Computed values

[transition-state theory on r2SCAN+rVV10 (no better than guessing on published processes)] pristine W(110) compared with an amorphous Si3N4 surface carrying 4.3 NH2 and 4.3 NH groups per nm², initial uptake of (cyclopentadienyl)tris(dimethylamido)hafnium with no inhibitor, precursor pressure of 10 Pa (remark: this method missed its lab check on sticking probabilities; first steps on ideal surfaces, not a film's selectivity; one patch of a glass that a learned potential made; the slab has a lower form; this approach missed its lab check on selectivity; uptake on Si3N4 may be too low; uptake on W(110) may be too high): log10 of the uptake rate on W(110) over that on Si3N4 (150 °C) = 2.6, log10 of the uptake rate on W(110) over that on Si3N4 (250 °C) = 3.7, log10 of the uptake rate on W(110) over that on Si3N4 (350 °C) = 4.4